Relaxed structures from a DFT study of Se on Ge's site at the Lomer edge dislocation in Ge (Fd-3m)

They can include metastable forms and reference structures, such as a clean host or a free molecule. Learned potentials proposed many of the starting structures, and made any amorphous part.

The defect in the dipole's cell (Ge559Se), relaxed in r2SCAN:
560
Lattice="19.962 -20.1924 -2.0262 19.9653 20.1924 1.9898 0 0 16.0607" pbc="T T T"
Ge 20.06 -18.039 -0.018
Ge 22.161 -16.589 -0.02
Ge 18.186 -16.548 -0.014
Ge 20.5 -12.269 -0.016
Ge 24.511 -12.273 -0.022
Ge 16.595 -12.21 -0.01
Ge 12.65 -12.085 -0.002
Ge 10.642 -10.755 -0.011
Ge 14.667 -10.768 -0.018
Ge 18.569 -10.791 -0.016
Ge 22.511 -10.821 -0.02
Ge 26.578 -10.85 -0.025
Ge 8.647 -6.766 -0.007
Ge 12.647 -6.764 -0.01
Ge 16.526 -6.604 -0.013
Ge 20.406 -6.494 -0.017
Ge 24.436 -6.459 -0.023
Ge 28.558 -6.317 -0.026
Ge 32.655 -6.314 -0.031
Ge 10.646 -5.47 -0.01
Ge 6.78 -5.26 -0.008
Ge 14.514 -5.26 -0.012
Ge 18.369 -5.058 -0.015
Ge 22.349 -5.038 -0.02
Ge 26.406 -4.961 -0.022
Ge 34.809 -4.959 -0.034
Ge 30.607 -4.783 -0.026
Ge 9.403 -1.307 -0.009
Ge 11.897 -1.307 -0.01
Ge 5.636 -0.821 -0.005
Ge 15.663 -0.82 -0.015
Ge 19.687 -0.752 -0.019
Ge 1.607 -0.749 -0.002
Ge 23.709 -0.704 -0.02
Ge 37.501 -0.7 -0.038
Ge 27.801 -0.567 -0.034
Ge 33.404 -0.564 -0.04
Ge 19.688 -19.443 1.99
Ge 22.345 -15.156 1.988
Ge 18.371 -15.131 1.994
Ge 20.407 -13.695 1.99
Ge 24.435 -13.737 1.985
Ge 16.53 -13.583 1.996
Ge 10.645 -9.421 2.001
Ge 14.662 -9.425 1.993
Ge 18.567 -9.397 1.992
Ge 22.511 -9.369 1.988
Ge 26.578 -9.349 1.983
Ge 30.608 -9.339 1.979
Ge 8.628 -8.1 1.999
Ge 12.66 -8.099 1.995
Ge 16.592 -7.981 1.991
Ge 20.5 -7.921 1.99
Ge 24.514 -7.921 1.986
Ge 28.587 -7.829 1.982
Ge 10.649 -4.17 1.999
Ge 6.871 -3.899 2
Ge 14.429 -3.898 1.996
Ge 18.183 -3.642 1.992
Ge 22.161 -3.607 1.986
Ge 26.264 -3.498 1.981
Ge 34.949 -3.493 1.97
Ge 30.605 -3.246 1.978
Ge 8.875 -2.595 1.998
Ge 12.423 -2.597 1.997
Ge 5.188 -2.217 2.002
Ge 16.112 -2.216 1.994
Ge 20.062 -2.154 1.99
Ge 24.072 -2.111 1.99
Ge 37.145 -2.111 1.971
Ge 28.238 -1.969 1.984
Ge 32.97 -1.969 1.978
Ge 8.279 1.972 2.001
Ge 13.019 1.971 1.995
Ge 4.112 2.112 2.007
Ge 17.179 2.113 1.988
Ge 21.183 2.153 1.988
Ge 25.119 2.213 1.988
Ge 36.084 2.215 1.981
Ge 28.808 2.594 1.999
Ge 32.399 2.592 1.996
Ge 10.649 3.242 1.998
Ge 6.307 3.497 2.003
Ge 14.987 3.501 1.993
Ge 19.087 3.61 1.99
Ge 23.054 3.648 1.988
Ge 26.803 3.894 1.997
Ge 34.401 3.896 1.992
Ge 30.603 4.136 2.023
Ge 8.626 7.823 2
Ge 12.667 7.825 1.996
Ge 16.741 7.923 1.991
Ge 20.749 7.928 1.987
Ge 24.654 7.983 1.987
Ge 28.601 8.106 1.991
Ge 10.647 9.335 1.998
Ge 14.675 9.347 1.994
Ge 18.74 9.377 1.988
Ge 22.681 9.404 1.985
Ge 26.583 9.423 1.978
Ge 24.734 13.588 1.984
Ge 16.82 13.74 1.992
Ge 20.854 13.702 1.988
Ge 22.892 15.136 1.986
Ge 18.911 15.158 1.99
Ge 20.06 -18.038 3.997
Ge 22.161 -16.589 3.994
Ge 18.184 -16.549 3.999
Ge 20.502 -12.268 3.998
Ge 24.512 -12.273 3.993
Ge 16.595 -12.209 4.001
Ge 12.659 -12.08 4.004
Ge 10.642 -10.763 4.005
Ge 14.668 -10.764 4.003
Ge 18.57 -10.792 4
Ge 22.512 -10.82 3.996
Ge 26.579 -10.849 3.99
Ge 8.647 -6.769 4.007
Ge 12.647 -6.767 4.003
Ge 16.523 -6.61 4.001
Ge 20.406 -6.494 3.997
Ge 24.438 -6.456 3.991
Ge 28.559 -6.315 3.988
Ge 32.654 -6.312 3.983
Ge 10.646 -5.473 4.006
Ge 6.781 -5.262 4.007
Ge 14.514 -5.261 4.003
Ge 18.366 -5.062 3.999
Ge 22.348 -5.037 3.995
Ge 26.408 -4.957 3.991
Ge 34.807 -4.955 3.979
Ge 30.606 -4.78 3.987
Ge 9.403 -1.308 4.006
Ge 11.896 -1.307 4.005
Ge 5.637 -0.821 4.01
Ge 15.662 -0.821 4
Ge 19.685 -0.751 3.997
Ge 1.608 -0.748 4.014
Ge 23.708 -0.702 3.997
Ge 37.502 -0.698 3.979
Ge 27.807 -0.565 3.992
Ge 33.399 -0.562 3.987
Ge 7.867 0.557 4.008
Ge 13.432 0.559 4.003
Ge 3.761 0.697 4.014
Ge 17.535 0.701 3.996
Ge 21.561 0.753 3.996
Ge 25.58 0.821 3.995
Ge 35.627 0.82 3.986
Ge 29.354 1.291 3.996
Ge 31.851 1.293 3.994
Ge 10.648 4.776 4.006
Ge 6.443 4.958 4.011
Ge 14.849 4.96 4
Ge 18.902 5.04 3.997
Ge 22.872 5.063 3.994
Ge 26.728 5.267 3.998
Ge 34.482 5.267 3.993
Ge 30.606 5.492 4.006
Ge 8.6 6.309 4.008
Ge 12.694 6.312 4.003
Ge 16.815 6.461 3.999
Ge 20.839 6.503 3.995
Ge 24.714 6.609 3.993
Ge 28.596 6.768 3.994
Ge 32.614 6.769 3.991
Ge 14.676 10.847 4.002
Ge 18.744 10.828 3.996
Ge 22.687 10.798 3.993
Ge 26.593 10.766 3.989
Ge 24.663 12.212 3.988
Ge 16.74 12.276 3.998
Ge 20.755 12.275 3.994
Ge 12.666 12.365 4.003
Ge 19.099 16.591 3.997
Ge 23.081 16.552 3.994
Ge 21.202 18.038 3.996
Ge 19.689 -19.444 6.003
Ge 22.345 -15.157 6.003
Ge 18.371 -15.131 6.005
Ge 20.407 -13.695 6.005
Ge 24.435 -13.737 6
Ge 16.53 -13.584 6.007
Ge 10.645 -9.42 6.009
Ge 14.662 -9.425 6.012
Ge 18.568 -9.396 6.007
Ge 22.512 -9.367 6.003
Ge 26.578 -9.348 5.998
Ge 30.608 -9.337 5.994
Ge 8.628 -8.1 6.015
Ge 12.66 -8.099 6.011
Ge 16.592 -7.981 6.012
Ge 20.501 -7.92 6.006
Ge 24.516 -7.918 6.001
Ge 28.587 -7.827 5.997
Ge 10.649 -4.17 6.012
Ge 6.871 -3.899 6.014
Ge 14.429 -3.898 6.01
Ge 18.183 -3.642 6.005
Ge 22.16 -3.608 6.002
Ge 26.261 -3.502 6
Ge 34.951 -3.497 5.989
Ge 30.604 -3.247 5.994
Ge 8.875 -2.596 6.013
Ge 12.423 -2.597 6.012
Ge 5.189 -2.217 6.017
Ge 16.111 -2.216 6.008
Ge 20.061 -2.154 6.004
Ge 24.071 -2.113 6.004
Ge 37.146 -2.113 5.985
Ge 28.233 -1.978 5.997
Ge 32.975 -1.979 5.991
Ge 8.28 1.972 6.016
Ge 13.019 1.971 6.01
Ge 4.113 2.112 6.022
Ge 17.179 2.113 6.003
Ge 21.183 2.154 6.003
Ge 25.124 2.217 5.998
Ge 36.079 2.219 5.991
Ge 28.822 2.597 5.995
Ge 32.384 2.596 5.992
Ge 10.649 3.242 6.013
Ge 6.307 3.497 6.018
Ge 14.987 3.501 6.008
Ge 19.087 3.61 6.005
Ge 23.056 3.647 6.001
Ge 26.812 3.893 5.997
Ge 34.392 3.895 5.993
Ge 30.603 4.159 5.997
Ge 8.626 7.824 6.015
Ge 12.667 7.826 6.011
Ge 16.74 7.924 6.006
Ge 20.748 7.929 6.001
Ge 24.654 7.984 5.999
Ge 28.591 8.111 5.997
Ge 10.647 9.336 6.013
Ge 14.675 9.348 6.01
Ge 18.739 9.378 6.004
Ge 22.68 9.403 6
Ge 26.581 9.427 5.998
Ge 24.738 13.582 5.998
Ge 16.819 13.743 6.005
Ge 20.854 13.702 6.002
Ge 22.895 15.132 6
Ge 18.911 15.159 6.004
Ge 20.06 -18.039 8.011
Ge 22.161 -16.589 8.009
Ge 18.186 -16.548 8.011
Ge 20.5 -12.268 8.013
Ge 24.511 -12.273 8.008
Ge 16.595 -12.21 8.012
Ge 12.649 -12.085 8.01
Ge 10.642 -10.754 8.021
Ge 14.666 -10.769 8.022
Ge 18.569 -10.79 8.014
Ge 22.511 -10.82 8.011
Ge 26.578 -10.849 8.005
Ge 8.647 -6.766 8.021
Ge 12.647 -6.764 8.017
Ge 16.527 -6.603 8.016
Ge 20.406 -6.494 8.013
Ge 24.438 -6.456 8.01
Ge 28.559 -6.314 8.005
Ge 32.654 -6.312 8
Ge 10.646 -5.47 8.021
Ge 6.78 -5.26 8.022
Ge 14.514 -5.26 8.018
Ge 18.369 -5.057 8.015
Ge 22.349 -5.037 8.011
Ge 26.408 -4.957 8.009
Ge 34.807 -4.954 7.998
Ge 30.606 -4.78 8.002
Ge 9.403 -1.308 8.021
Ge 11.896 -1.307 8.019
Ge 5.637 -0.821 8.025
Ge 15.661 -0.821 8.015
Ge 19.684 -0.752 8.011
Ge 1.609 -0.749 8.028
Ge 23.708 -0.703 8.01
Ge 37.502 -0.698 7.992
Ge 27.807 -0.565 8.001
Ge 33.399 -0.562 7.996
Ge 7.867 0.557 8.023
Ge 13.432 0.559 8.018
Ge 3.761 0.696 8.029
Ge 17.535 0.701 8.011
Ge 21.561 0.752 8.009
Ge 25.58 0.821 8.002
Ge 35.627 0.82 7.993
Ge 29.354 1.291 7.992
Ge 31.85 1.293 7.99
Ge 10.648 4.776 8.021
Ge 6.443 4.958 8.026
Ge 14.849 4.96 8.015
Ge 18.902 5.04 8.011
Ge 22.872 5.063 8.006
Ge 26.728 5.266 7.998
Ge 34.482 5.267 7.993
Ge 30.606 5.492 7.988
Ge 8.6 6.309 8.023
Ge 12.694 6.311 8.018
Ge 16.815 6.461 8.014
Ge 20.839 6.503 8.009
Ge 24.714 6.609 8.004
Ge 28.596 6.768 8
Ge 32.614 6.77 7.997
Ge 14.676 10.849 8.017
Ge 18.742 10.83 8.011
Ge 22.686 10.799 8.007
Ge 26.593 10.766 8.008
Ge 24.663 12.212 8.009
Ge 16.739 12.28 8.014
Ge 20.754 12.276 8.009
Ge 12.666 12.367 8.018
Ge 19.099 16.59 8.013
Ge 23.082 16.551 8.008
Ge 21.202 18.038 8.01
Ge 19.685 -19.443 10.018
Ge 22.344 -15.157 10.018
Ge 18.371 -15.133 10.02
Ge 20.407 -13.694 10.02
Ge 24.434 -13.738 10.015
Ge 16.539 -13.577 10.023
Ge 10.645 -9.412 10.024
Ge 14.666 -9.417 10.023
Ge 18.568 -9.396 10.022
Ge 22.511 -9.369 10.019
Ge 26.578 -9.349 10.013
Ge 30.608 -9.338 10.01
Ge 8.626 -8.095 10.03
Ge 12.662 -8.094 10.026
Ge 16.596 -7.975 10.023
Ge 20.501 -7.92 10.021
Ge 24.514 -7.921 10.016
Ge 28.587 -7.829 10.011
Ge 10.648 -4.168 10.028
Ge 6.87 -3.898 10.03
Ge 14.429 -3.897 10.026
Ge 18.184 -3.641 10.022
Ge 22.161 -3.607 10.018
Ge 26.263 -3.498 10.019
Ge 34.949 -3.492 10.008
Ge 30.604 -3.245 10.011
Ge 8.875 -2.594 10.029
Ge 12.423 -2.596 10.028
Ge 5.188 -2.216 10.032
Ge 16.112 -2.215 10.024
Ge 20.062 -2.153 10.02
Ge 24.072 -2.111 10.018
Ge 37.144 -2.111 9.999
Ge 28.238 -1.969 10.01
Ge 32.97 -1.969 10.004
Ge 8.279 1.972 10.031
Ge 13.019 1.971 10.025
Ge 4.112 2.112 10.037
Ge 17.179 2.113 10.018
Ge 21.183 2.153 10.016
Ge 25.119 2.213 10.008
Ge 36.084 2.214 10
Ge 28.807 2.592 9.991
Ge 32.398 2.592 9.988
Ge 10.649 3.242 10.028
Ge 6.307 3.497 10.033
Ge 14.987 3.501 10.023
Ge 19.087 3.61 10.019
Ge 23.054 3.647 10.013
Ge 26.803 3.894 9.998
Ge 34.401 3.896 9.994
Ge 30.603 4.135 9.97
Ge 8.626 7.824 10.03
Ge 12.667 7.826 10.026
Ge 16.741 7.924 10.021
Ge 20.749 7.929 10.015
Ge 24.653 7.983 10.01
Ge 28.601 8.107 10.003
Ge 10.647 9.335 10.028
Ge 14.675 9.348 10.025
Ge 18.739 9.378 10.018
Ge 22.68 9.405 10.014
Ge 26.583 9.423 10.018
Ge 24.733 13.589 10.013
Ge 16.818 13.743 10.024
Ge 20.853 13.703 10.018
Ge 22.892 15.136 10.015
Ge 18.91 15.16 10.02
Ge 30.605 5.568 11.889
Ge 20.042 -18.039 12.027
Ge 22.149 -16.588 12.025
Ge 18.165 -16.543 12.029
Ge 20.501 -12.268 12.028
Ge 24.511 -12.273 12.023
Ge 16.596 -12.208 12.032
Ge 12.658 -12.058 12.033
Ge 14.677 -10.754 12.032
Ge 18.571 -10.79 12.03
Ge 22.512 -10.82 12.026
Ge 26.578 -10.85 12.02
Ge 10.642 -10.743 12.036
Ge 8.647 -6.765 12.037
Ge 12.647 -6.763 12.034
Ge 16.526 -6.604 12.032
Ge 20.406 -6.494 12.028
Ge 24.436 -6.458 12.023
Ge 28.558 -6.317 12.019
Ge 32.655 -6.314 12.014
Ge 10.646 -5.47 12.036
Ge 6.78 -5.259 12.038
Ge 14.515 -5.259 12.033
Ge 18.368 -5.058 12.03
Ge 22.349 -5.037 12.025
Ge 26.406 -4.961 12.022
Ge 34.809 -4.958 12.01
Ge 30.606 -4.783 12.015
Ge 9.403 -1.307 12.036
Ge 11.897 -1.306 12.035
Ge 5.636 -0.821 12.041
Ge 15.663 -0.82 12.031
Ge 19.687 -0.751 12.027
Ge 1.606 -0.748 12.045
Ge 23.709 -0.704 12.027
Ge 37.502 -0.7 12.009
Ge 27.799 -0.568 12.029
Ge 33.406 -0.565 12.024
Ge 7.866 0.557 12.039
Ge 13.434 0.559 12.033
Ge 3.759 0.696 12.044
Ge 17.537 0.701 12.026
Ge 21.564 0.753 12.024
Ge 25.579 0.823 12.016
Ge 35.628 0.823 12.007
Ge 29.36 1.294 11.987
Ge 31.845 1.296 11.985
Ge 10.648 4.776 12.036
Ge 6.442 4.957 12.041
Ge 14.85 4.959 12.03
Ge 18.903 5.039 12.026
Ge 22.871 5.062 12.02
Ge 26.712 5.26 12.001
Ge 34.497 5.261 11.996
Ge 8.599 6.309 12.038
Ge 12.695 6.311 12.034
Ge 16.816 6.461 12.03
Ge 20.838 6.504 12.024
Ge 24.705 6.616 12.02
Ge 28.558 6.784 12.034
Ge 32.651 6.785 12.032
Ge 14.676 10.847 12.032
Ge 18.743 10.829 12.026
Ge 22.686 10.799 12.022
Ge 26.588 10.774 12.019
Ge 24.659 12.218 12.02
Ge 16.74 12.276 12.029
Ge 20.754 12.276 12.024
Ge 12.666 12.365 12.033
Ge 19.098 16.592 12.029
Ge 23.08 16.553 12.024
Ge 21.201 18.039 12.026
Ge 19.685 -19.444 14.036
Ge 22.344 -15.157 14.033
Ge 18.371 -15.133 14.04
Ge 20.407 -13.694 14.035
Ge 24.434 -13.738 14.03
Ge 16.538 -13.577 14.041
Ge 10.645 -9.412 14.047
Ge 14.666 -9.417 14.042
Ge 18.568 -9.396 14.038
Ge 22.511 -9.369 14.034
Ge 26.578 -9.349 14.028
Ge 30.608 -9.339 14.025
Ge 8.626 -8.095 14.045
Ge 12.662 -8.094 14.042
Ge 16.596 -7.976 14.04
Ge 20.501 -7.92 14.036
Ge 24.514 -7.921 14.031
Ge 28.587 -7.829 14.027
Ge 10.649 -4.168 14.044
Ge 6.871 -3.898 14.045
Ge 14.429 -3.897 14.041
Ge 18.184 -3.641 14.037
Ge 22.16 -3.608 14.032
Ge 26.259 -3.505 14.03
Ge 34.954 -3.5 14.019
Ge 30.604 -3.254 14.025
Ge 8.875 -2.595 14.044
Ge 12.423 -2.596 14.043
Ge 5.188 -2.217 14.048
Ge 16.112 -2.216 14.039
Ge 20.062 -2.153 14.035
Ge 24.071 -2.114 14.035
Ge 37.146 -2.113 14.015
Ge 28.236 -1.983 14.028
Ge 32.972 -1.983 14.022
Ge 8.276 1.972 14.047
Ge 13.022 1.971 14.041
Ge 17.188 2.113 14.034
Ge 21.202 2.153 14.033
Ge 25.15 2.21 14.029
Ge 36.053 2.211 14.021
Ge 28.778 2.537 14.023
Ge 32.426 2.537 14.021
Ge 10.649 3.242 14.043
Ge 6.302 3.497 14.048
Ge 14.992 3.501 14.038
Ge 19.099 3.611 14.035
Ge 23.075 3.653 14.031
Ge 26.813 3.932 14.027
Ge 34.391 3.933 14.023
Se 30.603 4.208 14.028
Ge 8.626 7.824 14.045
Ge 12.667 7.825 14.041
Ge 16.741 7.923 14.037
Ge 20.748 7.929 14.031
Ge 24.652 7.985 14.029
Ge 28.592 8.133 14.026
Ge 10.647 9.335 14.043
Ge 14.675 9.347 14.04
Ge 18.739 9.378 14.034
Ge 22.679 9.405 14.03
Ge 26.572 9.437 14.028
Ge 24.734 13.588 14.029
Ge 16.82 13.74 14.037
Ge 20.854 13.702 14.033
Ge 22.892 15.135 14.031
Ge 18.911 15.159 14.035
Ge 4.104 2.112 14.052
Ge 13.433 0.559 16.049
Ge 17.537 0.701 16.042
Ge 21.564 0.752 16.043
Ge 25.58 0.823 16.042
Ge 35.628 0.822 16.034
Ge 14.85 4.959 16.045
Ge 18.903 5.039 16.042
Ge 22.872 5.062 16.04
Ge 34.496 5.26 16.05
Ge 12.695 6.311 16.049
Ge 16.816 6.461 16.045
Ge 20.839 6.504 16.039
Ge 24.706 6.615 16.038
Ge 28.556 6.785 16.019
Ge 32.653 6.786 16.016
Ge 14.676 10.847 16.047
Ge 18.743 10.828 16.042
Ge 22.687 10.799 16.039
Ge 26.588 10.774 16.038
Ge 24.66 12.217 16.037
Ge 16.74 12.276 16.044
Ge 20.754 12.276 16.04
Ge 12.666 12.365 16.049
Ge 19.099 16.59 16.043
Ge 23.081 16.552 16.039
Ge 21.201 18.038 16.041
Ge 7.866 0.557 16.054
Ge 3.759 0.696 16.06
Ge 29.36 1.297 16.062
Ge 31.845 1.299 16.059
Ge 10.648 4.776 16.051
Ge 6.442 4.957 16.056
Ge 26.713 5.259 16.055
Ge 8.599 6.309 16.053
Ge 30.606 5.574 16.17
